Computed values

Ga3CuBa (I4mm) by r2SCAN+D3(BJ)-ATM => density of states within about 0.4 eV of the Fermi energy 0.406 states/eV per atom
PtTi3C2 (P6_3/mmc), nitrogen substituting for carbon, 1/16 substitution by r2SCAN meta-GGA => density of states within about 0.4 eV of the Fermi energy 0.521 states/eV per atom
Au4Mg4Ba3 (Immm), neutral barium vacancy defect (14-fold site), 33 atoms/cell by r2SCAN meta-GGA => density of states within about 0.4 eV of the Fermi energy 0.497 states/eV per atom
Y2Pd3Ga4Al (P-4m2), neutral Al-on-Ga antisite (site 1 of 3), 30-atom cell by DFT (PBEsol) (remark: doubtful: it relaxed to a cell whose proportions differ from the given one's by over 8%) => density of states within about 0.4 eV of the Fermi energy 0.521 states/eV per atom
AlPtRh2 (I-4m2), neutral antisite aluminum on the platinum sublattice, 32 atoms/cell by LAK => density of states within about 0.4 eV of the Fermi energy 0.838 states/eV per atom
PtCu2 (I41/amd) by vdW-DF3-opt2 => density of states within about 0.4 eV of the Fermi energy 0.533 states/eV per atom
NiAs-type CuSn, palladium substituting for tin, with 6.25% palladium by r2SCAN meta-GGA => density of states within about 0.4 eV of the Fermi energy 0.335 states/eV per atom
Sr2AuBi (P4/mmm) by DFT (PBEsol) => density of states within about 0.4 eV of the Fermi energy 0.336 states/eV per atom
CuNi2Pt4Co (P4mm), manganese substituting for nickel (site 2 of 2), with 12.5% manganese by DFT (PBEsol) => density of states within about 0.4 eV of the Fermi energy 1.158 states/eV per atom, electron spin polarization in an energy window around E_F -27.21 %, total magnetic moment per cell 20.37 μB, maximum atom-resolved spin moment 3.285 μB
LaCaAu2Ga2 (C2/m) by BLYP => density of states within about 0.4 eV of the Fermi energy 0.644 states/eV per atom
Al2CuRh3 (P4/mmm), neutral rhodium vacancy defect (14-fold site), 24 atoms/cell by r2SCAN meta-GGA => density of states within about 0.4 eV of the Fermi energy 0.466 states/eV per atom
Pd7Ir (Fm-3m), neutral palladium vacancy defect (next to 2 Ir and 10 Pd), 32 atoms/cell by HSE06 hybrid DFT => density of states within about 0.4 eV of the Fermi energy 1.066 states/eV per atom
Al54Ir17Ta (R3m) by r2SCAN meta-GGA => density of states within about 0.4 eV of the Fermi energy 0.169 states/eV per atom
WLuO4 (C2/c) by DFT (PBEsol) => density of states within about 0.4 eV of the Fermi energy 0.471 states/eV per atom
WV3Zr2 (R-3m), niobium substituting for zirconium, with 25% niobium by DFT (PBEsol) => density of states within about 0.4 eV of the Fermi energy 1.281 states/eV per atom
FeZnO3 (R-3), In substituting for Zn, 1 in 8 by r2SCAN+rVV10 (remark: doubtful: the cells may differ in a second way, such as a distortion that only some of them made, so their differences needn't come from the stated change) => density of states within about 0.4 eV of the Fermi energy 0.210 states/eV per atom, electron spin polarization in an energy window around E_F 42.81 %, maximum atom-resolved spin moment 3.938 μB
Ga4Cu3PdY2 (P-4m2), neutral yttrium vacancy defect, 30 atoms/cell by r2SCAN+SOC => density of states within about 0.4 eV of the Fermi energy 0.451 states/eV per atom
ordered Zr0.5Ti0.5Se2 (P2/m), nitrogen substituting for selenium (next to 2 Ti and 1 Zr), 1/16 substitution by r2SCAN meta-GGA => density of states within about 0.4 eV of the Fermi energy 0.208 states/eV per atom
ordered Ba0.5Sr0.5Ga3Al0.25In0.75 (I4mm) by DFT (PBEsol) (remark: doubtful) => density of states within about 0.4 eV of the Fermi energy 0.308 states/eV per atom
ordered W0.6875Mo0.3125 (Pm), neutral tungsten vacancy defect (site 1 of 8), 32 atoms/cell by HSE06 hybrid DFT => density of states within about 0.4 eV of the Fermi energy 0.382 states/eV per atom
Mo2TiSi2C5 (P3m1) by HSE06 hybrid DFT => density of states within about 0.4 eV of the Fermi energy 0.351 states/eV per atom
W9NbTa2 (Immm) by r2SCAN meta-GGA => density of states within about 0.4 eV of the Fermi energy 0.393 states/eV per atom, Hill-averaged shear modulus G_H 125.9 GPa, isotropic Young's modulus in the Voigt–Reuss–Hill (VRH) scheme 329.6 GPa, polycrystalline Poisson's ratio ν (Hill average) 0.309, speed of sound (longitudinal, polycrystalline) 5.046 km s⁻¹, speed of sound (shear waves, polycrystal) 2.652 km s⁻¹
Au3Ni (P4/mmm), silver substituting for gold (next to 12 Au), 1/24 substitution by HSE06 hybrid DFT => density of states within about 0.4 eV of the Fermi energy 0.407 states/eV per atom
1T-titanium diselenide, arsenic substituting for titanium, 1/9 substitution by rVV10 => density of states within about 0.4 eV of the Fermi energy 0.306 states/eV per atom
hexagonal ditantalum nitride (P-31m), cadmium substituting for tantalum, 1/18 substitution by HSE06 hybrid DFT => density of states within about 0.4 eV of the Fermi energy 0.260 states/eV per atom
WTa3S7Se (Cm), bromine substituting for sulfur (site 2 of 7), 1/21 substitution by DFT-LDA => density of states within about 0.4 eV of the Fermi energy 0.484 states/eV per atom
ordered PtSSe0.75Te0.25 (P3m1) by rVV10 => density of states within about 0.4 eV of the Fermi energy 0.256 states/eV per atom
Co5Se8 (I-4m2), neutral selenium interstitial, 26 atoms/cell by r2SCAN+rVV10 => density of states within about 0.4 eV of the Fermi energy 0.496 states/eV per atom
Zn4Pd4EuSrBa2 (C2/m) by DFT (PBEsol) => density of states within about 0.4 eV of the Fermi energy 0.938 states/eV per atom, electron spin polarization in an energy window around E_F 55.34 %, maximum atom-resolved spin moment 6.512 μB
WRuCo2 (P4/mmm), neutral Co vacancy, 32-atom cell by r2SCAN+rVV10 => density of states within about 0.4 eV of the Fermi energy 0.791 states/eV per atom
Cu3Pt5 (P1), neutral platinum vacancy defect (site 4 of 5), 24 atoms/cell by mBEEF => density of states within about 0.4 eV of the Fermi energy 0.857 states/eV per atom
MoV2CrO6 (R3), indium substituting for molybdenum, 1/4 substitution by DFT (PBEsol) (remark: not the ground state; doubtful: the cell isn't fully relaxed) => density of states within about 0.4 eV of the Fermi energy 0.492 states/eV per atom, electron spin polarization in an energy window around E_F 35.80 %, total magnetic moment per cell 14.87 μB, maximum atom-resolved spin moment 2.229 μB